First-principles data

At the transition-state theory on ωB97M-V//r2SCAN+rVV10 level, tricarbonyl(trimethylenemethane)ruthenium adsorbed on amorphous HfO2 with a surface F density of 6.7 nm⁻² (surface cell area 1.19 nm², p = 10 Pa) (remark: not checked against measurements; one patch of a glass that a learned potential made; the slab has a lower form) shows a common logarithm of the fraction of sites occupied by the intact molecule at equilibrium at 250 °C, disregarding reactions of -4.1.
At the r2SCAN+rVV10 level, TiN(111) fully covered by NH groups sitting where the next N atoms would be (lateral cell area: 1.47 nm²) shows a work function of 2.49 eV.
According to transition-state theory on optB88-vdW//r2SCAN+rVV10, tris(acetylacetonato)ruthenium adsorbed on a full inhibitor layer of butanethiol (bound by BuSH → C4H9S* + ½ H2; 5.7 per nm²) on clean ruthenium (0001) surface (lateral cell area: 1.57 nm²) (remark: not checked against measurements; with estimated vibrations) has a log10 of the rate coefficient for molecular desorption in s⁻¹ at 150 °C of 8.6, a log10 of the rate coefficient for molecular desorption in s⁻¹ at 250 °C of 10.7 and a log10 of the rate coefficient for molecular desorption in s⁻¹ at 350 °C of 12.1.
According to HSE06-D3(BJ)//r2SCAN+rVV10, tetrakis(dimethylamido)hafnium adsorbed on a full inhibitor layer of aniline (bound by aniline → C6H6N* + H*; 1.4 per nm²) on dried amorphous SiO2 surface exposing strained Si sites (free OH density 1.4 nm⁻²) (lateral cell area: 1.45 nm²) (remark: not checked against measurements; one patch of a glass that a learned potential made; the slab has a lower form) has an adsorption energy for molecular (undissociated) adsorption, negative if favourable of -1.84 eV.
At the transition-state theory on rev-vdW-DF2//r2SCAN+rVV10 level, the reaction RuO4 → RuO3* + O* at a full inhibitor layer of 1-octanethiol (bound by OctSH → C8H17S* + ½ H2; 6.1 per nm²), less one molecule per cell, on clean copper (111) surface (surface cell area 1.48 nm², p = 10 Pa) (remark: not checked against measurements; an unconfirmed saddle; its electronic state is in doubt; the product can fall back, so it assumes a further step that takes 1 s; with estimated vibrations) shows a log10(net TOF / s⁻¹) at 150 °C, without competing reactions of -7.5, a log10(net TOF / s⁻¹) at 250 °C, without competing reactions of -6.0 and a log10(net TOF / s⁻¹) at 350 °C, without competing reactions of -4.9.